Computed values

## In4GaSb5 in Imm2
PBEsol results
volume: 33.4 Å³ per atom

## hexagonal GST124
LDA results
volume: 28.7 Å³ per atom